CHC adlayer on Si-terminated TaSi<sub>2</sub>(10-12), supercell area of 1.53 nm²
functional: RPBE//rev-vdW-DF2
remark: not checked against measurements; the surface itself rearranges; lies above a mixture of thinner and denser layers in rev-vdW-DF2
adsorbate formation energy averaged over the layer, 7.9 nm⁻², with chemical potentials set by CH<sub>4</sub>(g) and H<sub>2</sub>(g): 3.69 eV
adsorbate formation energy averaged over the layer, 9.8 nm⁻², with chemical potentials set by CH<sub>4</sub>(g) and H<sub>2</sub>(g): 3.89 eV
adsorbate formation energy averaged over the layer, 10.5 nm⁻², with chemical potentials set by CH<sub>4</sub>(g) and H<sub>2</sub>(g): 3.99 eV

N dangling bond (backed by three Ga) with S in place of the N near the interface of SiO2 on the polar faces of GaN, d = 1.0 Å into GaN, interface 2: N-polar GaN(000-1)/SiO<sub>2</sub>
functional: HISS
remark: one site in one model; the same calculation in HSE06 missed its lab check
+1/0 trap level above the GaN valence band edge: 0.02 eV

gas-phase dissociative ionization e⁻ + AlMe(dmae) → Al(dmae) + CH3⁺ + 2 e⁻, dmae: 2-dimethylaminoethoxo
functional: r2SCAN-D4//ωB97X-D3(BJ)
remark: not checked against measurements
0 K thermochemical threshold energy: 12.06 eV

gas-phase reaction ZrCp2Cl2 + H2O → ZrCpCl2(OH) + CpH
functional: transition-state theory on r2SCAN-D4//PBE0-D3(BJ)
remark: not checked against measurements; the barrier from the reactants' complex may be much higher
log10 k<sub>eff</sub> (s⁻¹) per molecule at 100 Pa co-reactant pressure and 200 °C: -5.3
log10 k<sub>eff</sub> (s⁻¹) per molecule at 100 Pa co-reactant pressure and 300 °C: -3.9
log10 k<sub>eff</sub> (s⁻¹) per molecule at 100 Pa co-reactant pressure and 400 °C: -2.9

the gas-phase dissociation ZnH(SMe)⁺ → ZnH⁺ + SMe
functional: ωB97M-V//ωB97X-D3(BJ)
remark: not checked against measurements
dissociation energy at 0 K: 2.42 eV

Rh (No. 225), interstitial Ar atom (Ar<sub>i</sub>), ground-state configuration, Ar adjacent to 4 Rh
functional: r2SCAN
remark: rough, from a coarse k-mesh
V<sub>rel</sub>: 26.2 Å³

I41/amd TiO<sub>2</sub> (anatase) as a freestanding (101) slab 6 cation layers thick, bare 2×1 slab
functional: one-shot HSE06 on r2SCAN+rVV10 orbitals and geometries
remark: not checked against measurements; the k-mesh can miss a band edge
ionization energy averaged over both surfaces: 8.39 eV

Cu(111) (clean surface), Sn atom (in ClSn; bonded to Cl, and to 3 Cu of the surface) of reacted SnCl4 (split into Cl2Sn (on Cu) and 2 × Cl (on Cu)), at a coverage of 1.14/nm²
functional: RPBE ΔSCF on r2SCAN+rVV10 geometries
remark: its lab check passed, but had no case like this; its calibration, in a metal, may not carry over; other products may be lower
Sn 3d5/2 core-level binding energy (CLBE, Fermi-level reference, aligned to one measured peak): 485.61 eV

amorphous InGaZnO4, H atom (neighbours Ga at 1.75 Å (which has 4 O), In at 2.00 Å (4 O); nearest O at 2.41 and 2.52 Å) at interstitial H (charge -1; as H on metal; nearest metals Ga at 1.8 Å, In at 2.0 Å, Zn at 2.3 Å, Ga at 2.9 Å and In at 3.2 Å)
functional: HSE06 on r2SCAN geometries
remark: such values missed their lab check, which had only other elements; a learned potential made the glass; usually not the lowest form at this charge; includes a lasting rearrangement of the glass
²H C_Q: 0.054 MHz
quadrupolar asymmetry parameter η<sub>Q</sub>: 0.14

monoclinic HfO2 (P21/c), F on O's site next to interstitial H, charge -1, spin 1/2, on the O site with 3 Hf at a mean 2.08 Å, about C1 symmetry, nucleus: O with 4 Hf at 2.12 to 2.28 Å, 2.12 Å from the atom with the most spin
functional: r2SCAN on HSE06 geometries
remark: this charge is never the stable one; in a test radical the isotropic part was over 25% off the all-electron value
a<sub>iso</sub>(¹⁷O): -9.77 MHz
b(¹⁷O) in A∥ = a + 2b: -5.68 MHz

gas-phase dissociative ionization e⁻ + InMe(OAc) → In(OAc) + CH3⁺ + 2 e⁻
functional: CCSD(T)//ωB97X-D3(BJ)
remark: not checked against measurements
0 K thermochemical threshold energy: 10.49 eV

amorphous SiO2 with 4.1 OH per nm², S atom (in a molecule with no bond to the surface; bonded to H and C; accepting an H bond from O, donating an H bond to O) of intact adsorbed PhSH, coverage 0.69 per nm²
functional: PBEsol ΔSCF on r2SCAN+rVV10 geometries
remark: its lab check passed, but had no case like this; one small patch, and a learned potential made the glass; the surface is metastable, as it has a lower form
BE(S 2p3/2) relative to E<sub>vac</sub> of the surface prior to adsorption (single-line experimental calibration): 169.08 eV